{"formula": "ordered Mg0.75Hg0.25", "sg": "P63/mmc, hexagonal", "xc": "DFT-r2SCAN", "percent change in lattice parameter a per 1% change in volume": 0.34, "% change in c per 1% change in cell volume": 0.31}
{"formula": "Cu2HgSiSe2S2", "sg": "C2, monoclinic", "case": "p-type conduction", "xc": "HSE06+SOC", "thermopower at 300 K for a doping level of 1e+18 cm⁻³ [μV/K]": 457, "thermopower at 300 K for a doping level of 1e+19 cm⁻³ [μV/K]": 268, "thermopower at 300 K for a doping level of 1e+20 cm⁻³ [μV/K]": 129, "thermopower at 300 K for a doping level of 1e+21 cm⁻³ [μV/K]": 72}
{"formula": "LiGaSe2", "sg": "Pna21", "xc": "DFT-r2SCAN", "ω_max [cm-1]": 368, "highest longitudinal-optic mode frequency at the Brillouin zone centre [cm-1]": 368, "phonon band center [cm-1]": 195, "Debye temp. (from avg. phonon frequency) [K]": 375, "largest gap in the phonon spectrum [cm-1]": 47, "vibrational zero-point energy [meV per atom]": 36.3}
{"formula": "hexagonal YGaO3", "sg": "P63cm, hexagonal", "xc": "DFT-r2SCAN", "electron–LO-phonon coupling constant α_e": 1.53, "electron polaron binding energy [meV]": 115, "polaron effective mass m*_p (electron) [mₑ]": 0.54, "average ħω_LO [meV]": 74}
{"formula": "BaAg2SnTeS3", "sg": "P1, triclinic", "xc": "r²SCAN+rVV10", "ω_max [cm-1]": 363, "highest longitudinal-optic mode frequency at the Brillouin zone centre [cm-1]": 363, "phonon band center [cm-1]": 138, "Debye temp. (from avg. phonon frequency) [K]": 264, "largest gap in the phonon spectrum [cm-1]": 49, "vibrational zero-point energy [meV per atom]": 25.6}
{"formula": "Cs2CrO4", "sg": "Pnma, orthorhombic", "xc": "DFT-r2SCAN", "Fröhlich coupling constant α for holes": 16.6, "average ħω_LO [meV]": 24}
{"formula": "ordered CdTe0.5S0.5", "sg": "I-42d, tetragonal", "case": "conduction-band electrons", "xc": "HSE06+SOC", "thermopower at 900 K for a doping level of 1e+18 cm⁻³ [μV/K]": -380, "thermopower at 900 K for a doping level of 1e+19 cm⁻³ [μV/K]": -194, "thermopower at 900 K for a doping level of 1e+20 cm⁻³ [μV/K]": -67}
{"formula": "Cu2ZnSiSe4", "sg": "Pmn21", "xc": "DFT-r2SCAN", "rms displacement u_rms of Cu along [100] at T = 298 K [Å]": 0.128, "rms vibrational amplitude of Cu in the b direction at 298 K [Å]": 0.129, "r.m.s. amplitude of thermal vibration of Cu along the c-axis at T = 298 K [Å]": 0.119, "rms displacement u_rms of Zn along [100] at T = 298 K [Å]": 0.117, "rms vibrational amplitude of Zn in the b direction at 298 K [Å]": 0.115, "r.m.s. amplitude of thermal vibration of Zn along the c-axis at T = 298 K [Å]": 0.111}